Simulation summary

Formula & Symmetry & Case & Functional & Remark & Result \\
\hline
tetragonal Al$_4$GeSb$_2$Te & I$\bar{4}$2m, tetragonal & - & HISS+SOC & - & volume 27.8 A^3/atom \\
orthorhombic Cd$_2$PbZnSTe$_3$ & Amm2, orthorhombic & - & mTASK & - & CBM effective mass 0.32 mₑ \\
rhombohedral In$_7$As$_2$Sb$_5$ & R3m, rhombohedral & +0.75% [11$\bar{2}$0] uniaxial strain & revPBE0 & - & volume 33.7 A^3/atom \\
cubic GdPd$_2$In & Fm$\bar{3}$m, cubic & - & BEEF-vdW & - & lowest zone-centre optic mode frequency (negative when imaginary) 70.65 cm^-1 \\
orthorhombic Cd$_3$Hg$_2$S$_4$Te & Imm2, orthorhombic & at 4 GPa & PET-MAD-S 1.6 (machine-learned potential) & - & volume 25.7 A^3/atom \\
tetragonal HgPbS$_2$ & P$\bar{4}$m2, tetragonal & - & DFT-LDA & without LO-TO splitting & highest optical phonon frequency at Γ 258 cm^-1 \\
LiAlSe2 (lithium aluminum diselenide) & R-3m & - & DFT (PBEsol) & - & hole eff. mass (directional harmonic avg.) 0.484 mₑ; G$_H$ 38.83 GPa; Young's modulus E in the Hill approximation 93.72 GPa; elastic constant C$_{11}$ 134.6 GPa; elastic constant C$_{12}$ 32.74 GPa \\
orthorhombic HfSH$_2$ & Pmn2$_1$, orthorhombic & - & AM05 & - & calculated minimum direct band gap 0.174 eV \\